| Crystal | Case | Method | Remark | IIR per cell (E ⊥ surface) [km/mol] |
|---|---|---|---|---|
| α-cristobalite SiO2(101) surface with 4.9 single silanol groups per nm² | band of the Si-O stretch of OH bonded to Si (mixed with the bend of OH bonded to Si; motion of the slab's own bonds; 10 modes per cell) at the reacting site before the step O-H* + RuCpEt(CO)2 → O-Ru(C5H5)(CO)2* + C2H6, 1.6 nm² cell | PBEsol | not checked against measurements | 670 |